First-principles data

r²SCAN run on orthorhombic PSTi (space group Immm) finished: colour CIELAB (L*) = 73, colour CIELAB (a*) = 1, colour CIELAB (b*) = -4, colour CIELAB (C*) = 4
r²SCAN run on monoclinic AsNaO₆Ti₂ (space group C2/c) finished: electron density of states mass = 9.8 m_e, effective density of conduction states at 300 K = 7.7e+20 per cm³, distance to the next conduction band = 0.08 eV, hole mass = 2.6 m_e, hole density of states mass = 2.7 m_e, effective density of valence states at 300 K = 1.1e+20 per cm³
r2SCAN+U run on monoclinic Ca₂O₆WY (space group P2₁/c) finished: net magnetic moment = 0.10 μB/atom
r²SCAN run on tetragonal As₃Ir₄La₂Mg (space group P4̄m2) finished: interband ε2 (0.5 eV) = 30, interband ε2 (0.75 eV) = 31, interband ε2 (1 eV) = 26, interband ε2 (1.25 eV) = 21, interband ε2 (1.5 eV) = 13, interband ε2 (2 eV) = 17